| formula | space group | theory | result |
|---|---|---|---|
| Sc2PbS4 | R-3m | HSE06+D3(BJ) | calculated band gap Eg 0.00 eV |
| Ag2AuTlTiSe4 | P-42m | DFT (r2SCAN) | volume per atom 28.5 A^3/atom |